Calculated properties

HSE06 on r²SCAN geometries predicts that an O atom (bonded to 3 Ga and 1 Zn; 3.90 Å from the defect) at interstitial H (charge +1; as a hydroxyl; nearest metals Zn at 2.3 Å, Zn at 2.4 Å, In at 2.5 Å, Ga at 2.7 Å and Ga at 3.4 Å) in InGaZnO$_4$ (amorphous, low density, 5.53 g/cm³) (remark: such values missed their lab check; a learned potential made the glass) has a ¹⁷O quadrupole coupling C_Q (eQV_zz/h) of 2.89 MHz.